Q: What does r2SCAN give for monoclinic Cs₂IrTe₃O₁₂ (C2/m) (temperature: 300 K)?
A: The third-order force as a percentage of the second-order force for classical thermal displacements is 15, the 4ph percentage of the scattering rate of heat-carrying modes is 16 and the wave-like tunneling share of κL in percent is 9.